Calculated properties

amorphous HfO2 with 6.7 OH per nm², reaction O-H* + Hf(NMe2)4 → O-Hf(NMe2)3* + HNMe2 (Hf(NMe2)4 = tetrakis(dimethylamido)hafnium) at a full inhibitor layer of 1-hexyne (bound by BuCCH + OH* → C6H9* + H2O; 5.0 per nm²), less one molecule per cell,, 1.19 nm² cell, gas at 10 Pa by transition-state theory on HSE06-D3(BJ)//r2SCAN+rVV10 (remark: not checked against measurements; a surface atom is drawn up, over an unknown barrier; an unconfirmed saddle; one patch of a glass that a learned potential made; with estimated vibrations) -> Arrhenius activation energy referenced to the adsorbed state at 250 °C 1.75 eV, base-10 logarithm of the unimolecular rate constant from the adsorbed state in s⁻¹ at 250 °C -7.0, log10 of the backward rate constant (s⁻¹) at 250 °C 7.5, log10 of the reactive sticking coefficient at 250 °C -19.1
amorphous Al$_2$O$_3$ with 7.2×10¹⁴ OH/cm², reaction O-[C3H9Si]* + WF6 → O-WF5* + [C3H9Si]F at a full inhibitor layer of (dimethylamino)trimethylsilane (bound by SiMe3(NMe2) + H* → SiC3H9* + C2H7N; 2.7 per nm²), 1.11 nm² supercell, gas pressure 10 Pa by transition-state theory on HSE06-D3(BJ)//r2SCAN+rVV10 (remark: not checked against measurements; one patch of a glass that a learned potential made; the slab has a lower form; with estimated vibrations) -> Arrhenius activation energy referenced to the adsorbed state at 400 °C 1.11 eV, base-10 logarithm of the unimolecular rate constant from the adsorbed state in s⁻¹ at 400 °C 2.1, log10 of the backward rate constant (s⁻¹) at 400 °C -6.0, log10 of the reactive sticking coefficient at 400 °C -11.0
pristine TiN(100), reaction [C11H19O2]* + Ru(EtCp)2 → EtCp* + [C11H19O2]Ru(EtCp)* (Ru(EtCp)2 = bis(ethylcyclopentadienyl)ruthenium) at a full inhibitor layer of 2,2,6,6-tetramethyl-3,5-heptanedione (enol) (bound by Hthd → C11H19O2* + ½ H2; 1.7 per nm²), 1.78 nm² supercell, gas pressure 10 Pa by transition-state theory on optB88-vdW//r2SCAN+rVV10 (remark: not checked against measurements; from a constrained structure, not a true saddle; its electronic state is in doubt; with estimated vibrations) -> Arrhenius activation energy referenced to the adsorbed state at 250 °C 6.16 eV, base-10 logarithm of the unimolecular rate constant from the adsorbed state in s⁻¹ at 250 °C -45.8, log10 of the reactive sticking coefficient at 250 °C -56.5
W (110), bare, reaction Ta(NtBu)(NMe2)3 → C10H26N4Ta* + H* (by C-H scission; Ta(NtBu)(NMe2)3 = (tert-butylimido)tris(dimethylamido)tantalum) at a full inhibitor layer of butanethiol (bound by BuSH → C4H9S* + ½ H2; 6.1 per nm²), 1.48 nm² supercell, gas pressure 10 Pa by transition-state theory on optB88-vdW//r2SCAN+rVV10 (remark: not checked against measurements; from a constrained structure, not a true saddle; with estimated vibrations) -> Arrhenius activation energy referenced to the adsorbed state at 250 °C 6.23 eV, base-10 logarithm of the unimolecular rate constant from the adsorbed state in s⁻¹ at 250 °C -50.9, log10 of the reactive sticking coefficient at 250 °C -64.0